First-principles data

When Sr replacing Y in hexagonal La-Y compound La₃Y in P6₃/mmc (substituted fraction x = 1/6) is calculated with WC, the electronic density of states near the Fermi level (within about 0.4 eV) is 1.730 states/eV per atom.
When the (010) orthorhombic TaNb₂CN₂ surface in Imm2 (4.4 Å thick) is calculated with DFT-PBE, the electronic density of states near the Fermi level (within about 0.2 eV) is 0.359 states/eV per atom.
We ran SCAN on the (001) orthorhombic BiPO₄ surface in Cmcm (14.4 Å thick) and found that its conduction band minimum below the vacuum level is 3.36 eV.
We ran DFT (LDA) on the (110) tetragonal Al-Cu compound AlCu surface in P4/mmm (6.0 Å thick) and found that its vacuum work function is 4.54 eV.
When corundum-type Ti₂O₃ is calculated with DFT (LDA), the electronic density of states near the Fermi level (within about 0.4 eV) is 0.501 states/eV per atom.
When the (010) monoclinic Na₂Bi₂S₃Te surface in Cm (8.3 Å thick) is calculated with PBE0@PBE, the conduction band minimum below the vacuum level is 2.69 eV.
We ran DFT (LDA) on Hf2S3Se in Cm and found that its direction-averaged hole mass mh (harmonic mean) is 0.283 m0.
When a neutral P vacancy in cubic barium platinum phosphide (BaPtP) in P2₁3 (24-atom simulation cell) is calculated with DFT (LDA), the average outward displacement of the defect's nearest neighbors is 0.345 angstrom and the greatest distance moved by any host atom is 0.350 angstrom.
We ran DFT-PBEsol on S replacing As in orthorhombic iron arsenide (FeAs₂) in Pnnm (substituted fraction x = 1/16) and found that its net spin magnetisation per cell is 0.972 μ_B and its maximum atom-resolved spin moment is 0.406 μ_B.
When orthorhombic VWGe₂Si₂ in Cmmm is calculated with DFT-PBE, the formation energy from the elements is -0.19 eV per atom.
When TiSnF8 in Cmmm is calculated with DFT (LDA), the mean atomic volume is 11.6 Å³ per atom.
When the (110) surface plane of orthorhombic tantalum oxide (Ta₂O₅) in Cmmm (7.3 Å thick) is calculated with DFT-PBE, the IP is 6.69 eV.